1. grain boundary diffusion of O along the Σ5 (310)[001] symmetric tilt grain boundary in fcc Au: DFT (r2SCAN) (remark: this method missed its lab check) interstitial O Em ∥ [001] 0.32 eV, interstitial O Em ∥ [1-30] 0.58 eV